Simulation summary

Ti<sub>3</sub>Si<sub>4</sub>C<sub>7</sub> (R3m, No. 160) by DFT-r2SCAN -> formation energy -0.27 eV per atom
InAlNSb (P222<sub>1</sub>, No. 17) by DFT-HSE06 (remark: doubtful: it relaxed to a cell whose proportions differ from the given one's by over 8%) -> formation energy 0.00 eV per atom
manganese zinc selenide MnZnSe<sub>2</sub> (P-4m2, No. 115) by rVV10 (remark: not the ground state) -> formation energy -0.35 eV per atom
Zr2AlN (R3m) by DFT-r2SCAN -> formation energy -1.19 eV per atom
ordered Ba<sub>1.5</sub>Sr<sub>0.5</sub>HfSe<sub>3</sub>S (C2, No. 5) by DFT-r2SCAN -> formation energy -2.03 eV per atom
ordered GaTe<sub>0.5</sub>S<sub>0.5</sub> (R3m, No. 160) by LDA+SOC (remark: doubtful: it includes the strain energy of another functional's geometry) -> formation energy -0.43 eV per atom
Pb3SnSe4 (R-3m) by DFT-HSE06 -> formation energy -0.55 eV per atom
YCd2NbO6 (R3) by DFT-PBEsol -> formation energy -2.31 eV per atom
LaSrMg<sub>4</sub> intermetallic (F-43m, No. 216) by DFT-HSE06 (remark: doubtful: it includes the strain energy of another functional's geometry) -> formation energy -0.12 eV per atom
KNCO (R3m, No. 160) by RPA@r2SCAN -> formation energy -1.05 eV per atom
gold gallium telluride AuGaTe<sub>2</sub> (I-42d, No. 122) by PET-OMat-S (machine-learned potential) -> formation energy -0.24 eV per atom
Pd<sub>2</sub>AuZn<sub>3</sub> intermetallic (P4/mmm, No. 123) by vdW-DF3-opt1 -> formation energy -0.43 eV per atom